First-principles data

Compound, Space group, Method, Result
RbCaCuF6, Imma, DFT (r2SCAN), c-axis hole effective mass 3.8 m0; effective mass of holes in the a direction 6.0 m0
TiFe2Ca3O8, "P2_1, #4", r²SCAN+U shifted to the HSE06 gap, refractive index extrapolated to infinite wavelength 2.08; optical permittivity ε_opt 4.33; real refractive index (589 nm) 2.16; Δn (long-wavelength limit) 0.020; Δn at 589 nm 0.024; Abbe number 19
ZnBa2SbO6, "R-3m, #166", hybrid DFT (HSE06), calculated E_gap 0.93 eV
C4H5IN4O2, "P-1, #2", r²SCAN+rVV10, E_f 0.01 eV atom⁻¹
KBiCuCl6, C2, r²SCAN+U+rVV10, "per-atom electron population of the occupied K(3p) states 6.0; potassium 3p band centre (filled states only, valence band top at zero) -11.60 eV; per-atom electron population of the occupied Bi(6s) states 2.0; bismuth 6s band centre (filled states only, valence band top at zero) -8.73 eV; per-atom electron population of the occupied Bi(6p) states 1.8; per-atom electron population of the occupied Cu(3d) states 9.3"
CuCr5S8, F-43m, DFT (r2SCAN), imaginary part of the interband dielectric function at 3 eV 9.0; imaginary part of the interband dielectric function at 5 eV 6.8
Mo3W2V2, "C2/m, #12", DFT (r2SCAN), elastic constant C46 -5.5 GPa
Zn3PdSr2, "Pmm2, #25", DFT (r2SCAN), "free-carrier plasma frequency 5.17 eV; Fermi-surface rms average of v_F 6.79 ×10⁵ m/s; product of electrical resistivity ρ and carrier mean free path λ 13.7 ×10⁻¹⁶ Ω m²; ω_p,min 4.45 eV; highest plasma frequency ω_p in any direction 5.70 eV; product of bulk resistivity and mean free path (ρ_0λ) along the optimal axis 11.3 ×10⁻¹⁶ Ω m²"
NaGeBr3, "R3c, #161", r²SCAN+rVV10, mean Na Bader volume 9.8 Å3; mean Ge Bader volume 18.8 Å3; mean Br Bader volume 39.5 Å3
In4CuLa, "Cmcm, #63", DFT (r2SCAN), maximum ρλ over the transport axes 27.1 ×10⁻¹⁶ Ω m²
Hf3CeO8, "P1, #1", DFT (r2SCAN), electric field gradient V_zz at Ce 9.17 ×10²¹ V/m²; EFG asymmetry parameter η at the Ce site 0.90
Pb2NiP2O8, "P2_1/c, #14", r²SCAN+U, electron effective mass along an axis tilted 16 degrees from [101] 4.6 m0; effective electron mass in the b direction 8.7 m0; electron effective mass along an axis tilted 10 degrees from [10−1] 9.4 m0